According to r²SCAN, CsSiI3 in R3m has a total magnetic moment per atom of 0.00 Bohr magnetons per atom.